low-density non-crystalline InGaZnO₄ (mass density 4.75 g/cm³), Zn atom (bonded to 4 O at 1.92 to 2.14 Å), non-defective cell, melt-quench realization 5 by HSE06 on r2SCAN geometries (remark: such values missed their lab check; a learned potential made the glass) → QCC C_Q for Zn-67 23.7 MHz